DFT results

When a film with its surfaces parallel to the (010) planes of GaAl2N3 (parent-cubic {110} orientation, thickness of about 14 Å, with replacement of the outermost aluminum by boron) is calculated with HSEsol, the electron affinity is 3.47 eV. When CuRu2PtZn (C2/c) is calculated with DFT-PBEsol, the bulk modulus is 235 GPa. When a Bi_Sn center in Ruddlesden-Popper Ba2SnO4 (site fraction 1/5) is calculated with DFT-HSE06, the theoretical widest gap near the Fermi level is 1.850 eV, the theoretical gap between filled and empty levels is 0.958 eV, the net spin moment of the cell is 1 μB and the largest spin moment on one atom is 0.234 μB. When the MnP-type NiSi (001) surface (thickness t = 11.0 Å) is calculated with r2SCAN+rVV10, the density of states within about 0.2 eV of the Fermi level is 0.348 states/eV per atom. We ran DFT-r2SCAN on the (110) surface of BeSiSb2 (I-42d) (12.3 Å film) and found that its mean distance to the nearest neighbour is 2.471 Å, its distance between the film's outermost nuclei is 10.88 Å and its shortest distance between two atoms is 2.405 Å. When In substituting for Ag in SrLa2Ag2Al7 (C2/m) (1 in 6) is calculated with DFT-r2SCAN, the lattice constant a is 9.955 Å, the lattice constant b is 5.747 Å, the lattice constant c is 9.640 Å, the mean distance from the doped site to its 6 nearest neighbours is 2.854 Å and the change in volume per atom is 1.036 %. We ran DFT-PBEsol on the (001) surface of RuSnSe (P21/c) (8.8 Å film) and found that its work function is 4.60 eV. When the Ti4NbCN4 (110) surface (I4/mmm) (thickness t = 8.5 Å) is calculated with HISS (remark: doubtful: it includes the strain energy of another functional's geometry), the surface energy is 1.49 J/m2. We ran DFT-PBEsol on a film with its surfaces parallel to the (110) planes of Ir2Co (approx. thickness: 9 Å, orientation: {100} (parent cubic basis)) and found that its density of states within about 0.2 eV of the Fermi level is 1.337 states/eV per atom, its spin polarisation near the Fermi level is -14.77 % and its largest spin moment on one atom is 1.229 μB. We ran rev-vdW-DF2 on a Sb_Pt center (next to 3 S and 3 Se) in Pt2SSe3 (P3m1) (site fraction 1/8) (remark: doubtful: it relaxed to a cell whose proportions differ from the given one's by over 8%) and found that its density of states within about 0.4 eV of the Fermi level is 0.310 states/eV per atom. When the BaRhGe3 (100) surface (I4mm) (thickness t = 4.5 Å) is calculated with DFT-HSE06 (remark: doubtful: it includes the strain energy of another functional's geometry), the surface energy is 0.85 J/m2. When an As_Ge center (site 1 of 2) in Ni2Ge (P-62m) (site fraction 1/9) is calculated with DFT-PBEsol, the density of states within about 0.4 eV of the Fermi level is 0.420 states/eV per atom.